First-principles data

| Formula | Symmetry | Case | Theory | Remark | Result |
|---|---|---|---|---|---|
| TiNbRu4Rh2Al4 | C2/m | - | MACE-MPA-0 (machine-learned potential) | - | formation energy -0.8 eV per atom |
| GaAl5N4P2 | P3m1 | - | DFT (PBEsol) | - | lowest optical phonon at the zone centre (negative if imaginary) 60.54 cm⁻¹ |
| trigonal MoS3SeW | P3m1 | uniaxial strain ε = +1.2% along [0001] | r²SCAN+D3(BJ) | without LO-TO splitting | highest zone-center phonon 468 cm⁻¹ |
| trigonal K3O6RbSSe | P3m1 | - | DFT (PBEsol) | - | mean electronic relative permittivity 2.615; long-wavelength refractive index (mean over directions) 1.617; birefringence (extraordinary less ordinary index) -0.047 |
| tetragonal As2CuGa3Se2 | P-4m2 | under 1.5 GPa | hybrid DFT (HSE06) | - | volume 22 Å³ per atom |
| Ba2CaO3 | C2/c | +2.4% shear strain between [001] and [010] | DFT (PBEsol) | - | calculated band gap 3.2 eV |
| AsCV2 MAX phase | - | - | DFT (r2SCAN) | - | density of states within about 0.2 eV of the Fermi level 0.549 states/eV per atom |
| monoclinic indium pyrosilicate | C2/m | - | SOGGA | - | calculated band gap 2.9 eV |
| kotulskite (PdTe) | P63/mmc | - | PET-MAD-S 1.6 (machine-learned potential) | without LO-TO splitting | highest zone-center phonon 156 cm⁻¹ |
| LaAuZn2In | F222 | - | DFT (r2SCAN) | - | density of states within about 0.4 eV of the Fermi level 0.592 states/eV per atom |
| rhombohedral GaZn | R-3m | - | DFT (PBEsol) | - | density 7.068 g/cm³; mean distance to the nearest neighbour 2.657 Å; lattice constant a 3.025 Å; lattice constant c 12.01 Å; mean distance from the Zn site to its 12 nearest neighbours 2.841 Å |
| tetragonal CuInNi2 | I4/mmm | - | DFT (PBEsol) | - | density of states within about 0.2 eV of the Fermi level 0.371 states/eV per atom; mean Fermi velocity 6.544 10⁵ m/s; shear modulus (Hill average) 60.85 GPa; Young's modulus (Hill average) 162.7 GPa; elastic constant C11 223.7 GPa; elastic constant C12 125.2 GPa |